Q: What does r2SCAN give for the (0001) surface of CaPd5 in P6/mmm?
A: The surface energy is 1.45 J/m^2.

Q: What does r²SCAN+rVV10 give for the (210) face of CsAu (caesium auride) in Fm-3m?
A: The surface energy is 0.24 J/m^2.

Task: estimate the r2SCAN result for the (001) face of Ru2VSi in P4/mmm.
Answer: surface energy 2.28 J/m^2

Q: What does r2SCAN give for the (10-1) face of Al3SiP2ON7 in Pm (remark: may be polar)?
A: The surface energy is 1.93 J/m^2.